ScAlO3 (R32), -1.2% uniaxial strain along [0001] | optB88-vdW | theoretical bandgap 4.3 eV
Ga2SeTe2, two-dimensional structure | r2SCAN | electronic DOS in a window of about ±0.2 eV centered on the Fermi energy 0.334 states/eV per atom
NbCrC (niobium chromium carbide) (P3m1) | PBEsol | V/N 12 Å^3/atom
GeO6PbW (P2) | LAK (remark: doubtful) | hole effective mass (harmonic mean over directions) 2.341 mₑ
3C-carborundum (F-43m) | rSCAN (remark: doubtful: it includes the strain energy of another functional's geometry) | energy per atom referenced to the C2 structure -818.8 meV atom⁻¹
Ga2InN7Sc2Y2 (Imm2), under biaxial strain of -1% in the (010) plane | MACE-MPA-0 (machine-learned potential) | energy difference ΔE with respect to the unstrained lattice 2.643 meV atom⁻¹ | average in-plane stress (σxx + σyy)/2 (tensile > 0) -3.546 GPa
C6Si5Sn (P3m1) | TPSS | me* 0.44 mₑ
manganese monoarsenide (F-43m) | r2SCAN (remark: doubtful: the reference from which the result counts may be unsound) | energy per atom referenced to the Pnma structure 286.0 meV atom⁻¹
YReRu2Si2 (yttrium rhenium ruthenium silicide) (Cmmm), -1% [100] uniaxial strain | PBE | cell length a 5.523 Å | b-axis lattice constant 9.348 Å | lattice constant c 3.792 Å | crystal density 9.047 g/cm^3 | mean nearest-neighbour distance 2.562 Å | shortest Re–neighbor distance in the first coordination shell 2.489 Å
Nb-Cu compound Nb2Cu (P4/mmm) | PBEsol | formation energy from the elements 0.7 eV per atom
Al3V2As3 (R32), spins ferromagnetic | PBEsol | theoretical bandgap 0.0 eV
ordered AlAs0.5Sb0.5 (P-4m2) | HSE06 | theoretical direct band gap 1.389 eV
ReSSe, sheet | r2SCAN | electronic DOS in a window of about ±0.2 eV centered on the Fermi energy 0.779 states/eV per atom
Cd2S2SeZn (Imm2), +2% [100] uniaxial strain | Stillinger-Weber (force field) | V/N 24 Å^3/atom
Li3Zr2Ir3B (lithium zirconium iridium boride) (R3m), -0.75% [0001] uniaxial strain | PBEsol | V/N 14 Å^3/atom
GaNbO4 (Cmmm) | GW (G0W0@LDA) | theoretical direct band gap 3.066 eV
TaNbP2 (R-3m), on the lattice of TaNbAs2 | PBEsol | theoretical bandgap 0.0 eV
Al2As2GaP (P3m1), +0.5% [0001] uniaxial strain | PBE | energy difference ΔE with respect to the unstrained lattice 0.218 meV atom⁻¹ | stress along the uniaxial loading direction (positive for tension) 0.645 GPa
MnFePt (I4mm) | PBE | V/N 14 Å^3/atom
Li2Br3 (lithium bromide) (R-3c), under 6 GPa | r2SCAN+D4 | theoretical bandgap 0.0 eV
chalcopyrite ZnSiP2 (I-42d) | PBE (remark: doubtful) | me* 0.36 mₑ [experimental value: electron mass = 0.4 m_e (single crystal)]
Ti-Ta-Cu compound TiTaCu2 (Fm-3m) | PBE | min. optical phonon freq. at Γ (imag. as negative) 124.4 cm⁻¹
AgTlI2 (I4/mcm), +1% biaxial strain in the (001) plane | LDA (VWN) | theoretical direct band gap 1.144 eV
magnesium monoxide (P4_2/mnm) | PBEsol | elastic tensor component C33 208.2 GPa | elastic tensor component C44 44.57 GPa
ordered Ta0.5Nb0.5Mo (Imm2) | PBEsol | electronic DOS in a window of about ±0.2 eV centered on the Fermi energy 0.584 states/eV per atom | average Fermi velocity 6.525 10⁵ m/s | intraband plasma frequency ωp (isotropic average) 7.052 eV | direction-averaged ρλ 7.909 10⁻¹⁶ Ω m²
Ag4VO4 (silver vanadium oxide) (I-4), under biaxial strain of +0.5% in the (100) plane | PET-OMat-S (machine-learned potential) | V/N 15 Å^3/atom
CaTi2S4 (calcium titanium sulfide) (Imma) | PET-OMat-S (machine-learned potential) | min. optical phonon freq. at Γ (imag. as negative) 61.55 cm⁻¹
ordered Sc0.875Al0.125N (C2/m) | PBEsol (remark: doubtful: it includes the strain energy of another functional's geometry) | formation energy from the elements -2.2 eV per atom
La3N3O4Ta2 (I-4m2), -2.25% [110] uniaxial strain | PET-OMat-S (machine-learned potential) | V/N 14 Å^3/atom
Cu2ZnSnS4 (I-42m) | r2SCAN | elastic tensor component C33 103.4 GPa | elastic tensor component C44 43.99 GPa
ordered Sn0.375Si0.125Ge0.5 (P3m1) | r2SCAN+SOC | electronic DOS in a window of about ±0.2 eV centered on the Fermi energy 0.156 states/eV per atom
CrNiSe2 (chromium nickel selenide) (P-3m1), +1.6% [1-100] uniaxial strain, lateral dimensions fixed | WC | theoretical bandgap 0.0 eV